{"compound": "C on Hf's site near the interface of monoclinic HfO2(001) on amorphous SiO2", "system": "0.4 Å into the monoclinic HfO2 from interface 2, at a site bonded to 7 O", "method": "TASK", "remark": "one site in one model; shallow levels aren't counted; includes a wider rearrangement of the stack; its depth differs with its charge", "stable charge with the Fermi level at the VBM of monoclinic HfO2 [e]": 2, "stable charge with the Fermi level at the CBM of monoclinic HfO2 [e]": -2}